Task: estimate the GGA-PBEsol result for Li4BaMgSi2 in Pmm2 (-2.4% biaxial strain in the (100) plane).
Answer: volume 19.7 Å³ per atom

Task: estimate the GGA-PBE result for tantalum niobium molybdenum silicide (TaNbMoSi₆) in #3.
Answer: energy of formation -0.49 eV per atom

Task: estimate the revPBE result for ordered Ge₂Sn₀.₅Si₀.₅N₄ in #160 (ε_biax = -1% in the (0001) plane).
Answer: hole mass (harmonic mean over directions) 0.714 m_e, energy relative to the unstrained cell 3.522 meV/atom and mean in-plane stress, positive in tension -5.399 GPa

Task: estimate the GGA-PBEsol result for spinel CdAl2O4 in Fd-3m (+0.8% uniaxial strain along [001]).
Answer: lowest optical phonon at the zone centre (negative if imaginary) 136.0 cm⁻¹, mean electronic relative permittivity 3.753, long-wavelength refractive index (mean over directions) 1.937 and birefringence (extraordinary less ordinary index) 0.005

Task: estimate the PBE+D3(BJ) result for ScIn2P2Sb in P-6m2.
Answer: volume 28.9 Å³ per atom

Q: What does r²SCAN give for lead antimonide (PbSb) in #191 (with the lattice vectors of SnSb)?
A: The theoretical band gap is 0.00 eV.
As measured, unstrained PbSb (phase not stated) has a band gap of 0 eV (a metal, no gap).

Q: What does r²SCAN give for BePr3PSe4 in P-43m?
A: The density of states at the Fermi level is 2.575 states/eV per atom, the spin polarisation near the Fermi level is 98.86 % and the largest spin moment on one atom is 1.924 μB.

Q: What does r²SCAN0 give for the Ca-Mg-Bi compound CaMg₂Bi₂ in #164?
A: The theoretical band gap is 2.01 eV.